First-principles data

Formula	Symmetry	Functional	Remark	Highest zone-center phonon [cm⁻¹]
BiAl(BO3)2	C2	HSE06	without LO-TO splitting	1474